{"compound": "LuVO3", "space_group": "Pnma", "system": "(100) surface, 5.5 Å film", "method": "HSE06", "E_vac − E_VBM [eV]": 4.9}
{"compound": "YScTe3", "space_group": "P21/m", "system": "(010)-oriented surface, 6.3 Å slab", "method": "HISS+SOC", "E_vac − E_VBM [eV]": 5.6}
{"compound": "MgCdZn3Te5", "system": "(010) film, about 9 Å thick (on the ordered crystal's own axes), with S for the outermost Te", "method": "HISS", "E_vac − E_VBM [eV]": 6.2}
{"compound": "Na5Cl4Br", "space_group": "C2/m", "system": "(110)-oriented surface, 7.6 Å slab", "method": "v2-sregTM", "E_vac − E_VBM [eV]": 6.5}
{"compound": "InAl2P2Sb", "space_group": "I-4m2", "system": "(100) surface, 8.2 Å film", "method": "r2SCAN", "E_vac − E_VBM [eV]": 5.1}
{"compound": "barium hexafluorostannate (BaSnF6)", "space_group": "Fm-3m", "system": "(001)-oriented surface, 4.5 Å slab", "method": "r2SCAN", "E_vac − E_VBM [eV]": 8.9}
{"compound": "Cd4S3Te", "space_group": "R3m", "system": "(11-20)-oriented surface, 8.5 Å slab", "method": "r2SCAN", "E_vac − E_VBM [eV]": 5.9}
{"compound": "Hf2Pt2S3Se5", "system": "S_Pt^× defect in a sheet, 36 atoms/cell", "method": "PBEsol", "remark": "doubtful", "E_vac − E_VBM [eV]": 5.5}
{"compound": "palladium metaarsenate (PdAs2O6)", "space_group": "P-31m", "system": "(11-20)-oriented surface, 9.8 Å slab", "method": "PBEsol", "E_vac − E_VBM [eV]": 6.6}
{"compound": "Ga5P2As2Sb", "space_group": "C2", "system": "(100) surface, 8.9 Å film", "method": "PBEsol+D3(BJ)", "E_vac − E_VBM [eV]": 4.6}
{"compound": "WMoSSe3", "space_group": "Pmc21", "system": "atomically thin sheet, 1-layer", "method": "HSE12+SOC", "remark": "doubtful", "E_vac − E_VBM [eV]": 5.8}
{"compound": "NaAg2Cl3", "space_group": "I4/mmm", "system": "(100)-oriented surface, 3.9 Å slab", "method": "AM05", "E_vac − E_VBM [eV]": 5.6}
{"compound": "Pb2TaRuO6", "space_group": "R-3", "system": "(11-20)-oriented surface, 5.6 Å slab", "method": "r2SCAN", "E_vac − E_VBM [eV]": 4.2}
{"compound": "In5PAs4", "space_group": "Imm2", "system": "(100)-oriented surface, 8.5 Å slab", "method": "LDA", "E_vac − E_VBM [eV]": 5.1}
{"compound": "SrGaN", "space_group": "P4/nmm", "system": "(100)-oriented surface, 5.7 Å slab", "method": "HSE06", "remark": "doubtful: this k-mesh is coarse for a metal", "E_vac − E_VBM [eV]": 3.8}
{"compound": "RbLiRuF6", "space_group": "P312", "system": "(11-20) surface, 7.9 Å film", "method": "r2SCAN", "E_vac − E_VBM [eV]": 6.1}
{"compound": "scandium oxyiodide (ScOI)", "system": "Br_I defect (2-fold site) in a sheet, Br doping level: 25%", "method": "optB88-vdW", "remark": "doubtful", "E_vac − E_VBM [eV]": 6.1}
{"compound": "arsenic trioxide (As2O3)", "space_group": "C2", "system": "atomically thin sheet, 4 monolayers", "method": "HSE06+D3", "E_vac − E_VBM [eV]": 6.6}
{"compound": "In3Al2PSb4", "space_group": "Cm", "system": "(010)-oriented surface, 8.8 Å slab", "method": "MS-PBEl", "E_vac − E_VBM [eV]": 4.8}
{"compound": "BaAuSn", "space_group": "Imm2", "system": "(100) surface, 4.9 Å film", "method": "HSE06", "remark": "doubtful: this k-mesh is coarse for a metal", "E_vac − E_VBM [eV]": 2.9}
{"compound": "GaAlNP", "space_group": "Pmc21", "system": "(110)-oriented surface, 6.1 Å slab", "method": "HSE06", "E_vac − E_VBM [eV]": 6.2}
{"compound": "KAgF6", "space_group": "R-3m", "system": "(11-20) surface, 7.7 Å film", "method": "PBEsol", "E_vac − E_VBM [eV]": 9.6}
{"compound": "Bi3Sb3S4Te5", "space_group": "P1", "system": "atomically thin sheet, 1-layer", "method": "LDA", "remark": "doubtful", "E_vac − E_VBM [eV]": 5.4}
{"compound": "silver chloride (AgCl)", "space_group": "R3m", "system": "(11-20)-oriented surface, 8.4 Å slab", "expt.": "AgCl (Fm-3m): ionisation energy = 6 eV (photoemission threshold)", "method": "PBEsol", "E_vac − E_VBM [eV]": 6.5}
{"compound": "ZnAlAsSe", "space_group": "R3m", "system": "(11-20) surface, 8.0 Å film", "method": "HSE12s", "E_vac − E_VBM [eV]": 6.2}
{"compound": "SnPtS2Se2", "system": "Va_Se^× defect (next to 1 Pt and 2 Sn) in a sheet, 36 atoms/cell", "method": "HISS+SOC", "remark": "doubtful", "E_vac − E_VBM [eV]": 6.4}
{"compound": "RhPCl2", "system": "Te_P defect in a sheet, on 1 of 9 sublattice sites", "method": "AM05", "remark": "doubtful", "E_vac − E_VBM [eV]": 5.5}
{"compound": "ZnO2", "space_group": "Pa-3", "system": "(110) surface, 3.4 Å film", "method": "r2SCAN", "E_vac − E_VBM [eV]": 6.4}
{"compound": "Mo2S3Te", "space_group": "Pmc21", "system": "atomically thin sheet, 2 monolayers", "method": "HSE06", "remark": "doubtful", "E_vac − E_VBM [eV]": 6.4}
{"compound": "Cd2Zn2S3Te", "space_group": "R3m", "system": "(11-20)-oriented surface, 8.1 Å slab", "method": "WC", "E_vac − E_VBM [eV]": 5.5}
{"compound": "InGaAl3Sb5", "space_group": "Cm", "system": "(010)-oriented surface, 8.8 Å slab", "method": "HSE03", "E_vac − E_VBM [eV]": 5.1}
{"compound": "Cu2ZrS3", "system": "atomically thin sheet", "method": "r²SCAN+D3(BJ)", "E_vac − E_VBM [eV]": 5.4}